Task: estimate the ωB97M-V/C-PCM//B3LYP-D4 result for the reaction of H<sub>3</sub>O⁺(aq) with the InN model cluster In(OH)<sub>2</sub>(H<sub>2</sub>O)-NH<sub>2</sub> that hydrolyzes the In–N bond (hydrolysis in 1 M etchant with 3 extra explicit solvent waters) (remark: this method missed its lab check; includes the metal's uptake of water; the metal may hold too few waters).
Answer: G(reactant complex) − G(separated reactants) at 25 °C -68.7 kJ/mol